crystal	space group	case	measured	method	remark	result
MoSSe	P-6m2	+1% biaxial strain in the (0001) plane	-	PBE+D3(BJ)	-	energy relative to the unstrained cell 2.627 meV/atom; mean in-plane stress, positive in tension 2.424 GPa
ScGe2SbS5	-	2D sheet	-	PBE	-	theoretical smallest direct gap 0.870 eV
zinc palladium oxide (ZnPdO2)	Pmna	+2% biaxial strain in the (010) plane	-	PBE	-	volume 12.7 Å³ per atom
alpha-Si3N4	-	+1% biaxial strain in the (11-20) plane	-	MACE-MPA-0 (machine-learned potential)	-	energy relative to the unstrained cell 3.017 meV/atom; mean in-plane stress, positive in tension 4.486 GPa
SbSn2	P2	on the lattice of PbSn2	-	PBEsol	-	mean distance to the nearest neighbour 3.081 Å; mean distance from the Sb site to its 6 nearest neighbours 3.132 Å
Mg3SeTe2	P3m1	-	-	LDA	-	density 3.785 g/cm³; mean distance to the nearest neighbour 2.645 Å; lattice constant a 4.378 Å; lattice constant c 10.76 Å; mean distance from the Mg site to its 4 nearest neighbours 2.687 Å
tungsten molybdenum oxide (WMoO6)	Fm-3m	+2.4% biaxial strain in the (001) plane	-	PBE	-	volume 14.6 Å³ per atom
2H-MoTe2	P63/mmc	at 1 GPa	MoTe2 (P63/mmc) at ambient pressure: density 7780 kg/m³; MoTe2 (hexagonal, P63/mmc) at ambient pressure: a = 3.52, c = 13.97 Å	rev-vdW-DF2	-	lattice constant a 3.517 Å; lattice constant c 13.85 Å; density 7.860 g/cm³; mean distance to the nearest neighbour 2.726 Å; mean distance from the Te site to its 3 nearest neighbours 2.726 Å
Ge2Sc2Te5	P-3m1	-2.4% biaxial strain in the (0001) plane	-	rVV10	-	volume 28.9 Å³ per atom
Cs2AuInCl6	Pmn21	at 4 GPa	-	PET-OMat-S (machine-learned potential)	-	volume 27.1 Å³ per atom
Co-Pd-Pt compound Co3PdPt2	P3m1	-	-	MACE-MPA-0 (machine-learned potential)	-	elastic constant C44 66.35 GPa; Poisson's ratio (Hill average) 0.324; longitudinal speed of sound in a polycrystal 4.877 km/s; transverse speed of sound in a polycrystal 2.487 km/s; elastic Debye temperature 346.9 K
tantalum oxide (Ta5O12)	C2	-	-	CHGNet 0.3.0 (machine-learned potential)	doubtful: it relaxed to a cell whose proportions differ from the given one's by over 8%; without LO-TO splitting	highest zone-center phonon frequency 793 cm⁻¹
TaTi3Si3Ge	Pm	-	-	LAK	-	density of states within about 0.2 eV of the Fermi level 0.445 states/eV per atom
MgCd3S4	R3m	+2.4% uniaxial strain along [0001], other dimensions held	-	PBE	-	hole mass (harmonic mean over directions) 0.417 m_e
GaAl5N3As3	P3m1	-	-	r²SCAN	-	elastic constant C33 208.1 GPa; elastic constant C44 51.59 GPa; Poisson's ratio (Hill average) 0.289; longitudinal speed of sound in a polycrystal 6.620 km/s; transverse speed of sound in a polycrystal 3.607 km/s; elastic Debye temperature 476.1 K
HfTiS4	P-3m1	-	-	PET-MAD-S 1.6+D3(BJ) (machine-learned potential)	without LO-TO splitting	highest zone-center phonon frequency 375 cm⁻¹
Ti3Ir3Ge2Si	P3	-	-	r²SCAN	-	volume 15.0 Å³ per atom
Hf2CN	P4/mmm	-2.4% biaxial strain in the (001) plane	-	revTPSS	-	density of states within about 0.2 eV of the Fermi level 0.212 states/eV per atom; mean Fermi velocity 9.222 10⁵ m/s; energy relative to the unstrained cell 31.09 meV/atom; mean in-plane stress, positive in tension -18.40 GPa
hafnium zirconium nitride (HfZrN)	Cmmm	+2% uniaxial strain along [010], other dimensions held	-	PBEsol	-	lowest optical phonon at the zone centre (negative if imaginary) 25.00 cm⁻¹
tin sulfide (SnS2)	-	2D sheet	-	r²SCAN	-	ionization potential 7.13 eV
PbGe	F-43m	-	-	PET-OMat-S (machine-learned potential)	-	shear modulus (Hill average) 22.12 GPa; Young's modulus (Hill average) 54.05 GPa; elastic constant C11 54.81 GPa; elastic constant C12 21.16 GPa; elastic constant C44 26.57 GPa
Ru-Pd-Zn-Pb compound RuPdZnPb	P4mm	-0.8% biaxial strain in the (001) plane	-	PBE	-	density of states within about 0.2 eV of the Fermi level 0.432 states/eV per atom; mean Fermi velocity 4.789 10⁵ m/s; mean in-plane stress, positive in tension -1.164 GPa
Zr2TaNbS4Se4	-	2D sheet, -0.75% biaxial strain in its plane	-	PBEsol	doubtful	work function 5.27 eV
PbZnSSe	P3m1	-	-	r²SCAN	-	volume 26.9 Å³ per atom
Hg3Zn3S5Se	P3m1	-1% biaxial strain in the (0001) plane	-	MACE-MPA-0+D3(BJ) (machine-learned potential)	-	volume 22.8 Å³ per atom
Hf2Au3In3	Amm2	-	-	PBEsol	-	lattice constant a 4.815 Å; lattice constant b 6.216 Å; lattice constant c 10.38 Å; density 13.82 g/cm³; mean distance to the nearest neighbour 2.893 Å
In2Ga3P5	C2	-	-	r²SCAN	-	mean electron effective mass 0.11 electron masses
L12 Cu3Ag	Pm-3m	+1% biaxial strain in the (001) plane	-	EAM (force field)	-	lowest optical phonon at the zone centre (negative if imaginary) 123.1 cm⁻¹
sinoite (Si2N2O)	-	-	-	B3LYP	-	theoretical band gap 6.92 eV
Si5C4Ge	Cm	+1% uniaxial strain along [100]	-	PBEsol	-	lattice constant a 10.90 Å; lattice constant b 3.155 Å; lattice constant c 8.035 Å; density 3.605 g/cm³; mean distance to the nearest neighbour 1.946 Å; shortest distance from Si to its first shell of neighbours 1.892 Å
Ga2Al2P3Sb	Pm	-	-	MACE-MPA-0 (machine-learned potential)	without LO-TO splitting	highest zone-center phonon frequency 415 cm⁻¹
Li2VNbO6	R-3	-	-	PBEsol	-	volume 9.8 Å³ per atom